crystal & case & functional & remark & F Bader charge (ground state) [e] & Bader charge on core-ionised F, counting the hole's positive charge [e] & Bader electrons gained by the adsorbate upon core-hole creation (overestimates the charge transfer) & spread of the F 1s initial-state shifts across like atoms (highest minus lowest) [eV] \\
\hline
bare, unpassivated ($\bar{1}$11) surface of the monoclinic polymorph of HfO$_{2}$ & F atom (in F5Mo; bonded to Mo, and to Hf of the surface; one of 2 alike) of reacted MoF6 (split into F5Mo (on Hf and O) and F (on Hf)), surface coverage 0.76 nm⁻² & r²SCAN on r²SCAN+rVV10 geometries & other products may be lower & -0.68 & 0.00 & 0.25 & 0.31 \\